Simulation summary

crystal, symmetry, case, functional, remark, result
W2GeC, P6_3/mmc, -, HSE03, without LO-TO splitting, highest-frequency Γ mode without LO–TO splitting 646 cm⁻¹
NbPd4, I4/m, -1.5% biaxial (001) strain at constant perpendicular cell length, PET-OMat-S (machine-learned potential), without LO-TO splitting, highest-frequency Γ mode without LO–TO splitting 203 cm⁻¹
Ga3BP4, P-4m2, -, PBEsol, -, bulk modulus B_0 99 GPa
InAl3, Cmmm, -, PBEsol, -, "density of states within about 0.2 eV of the Fermi energy 0.424 states/eV per atom; Drude plasma energy ħω_p averaged over directions 11.63 eV; product of resistivity and electron mean free path, averaged over directions 5.627 10⁻¹⁶ Ω m²"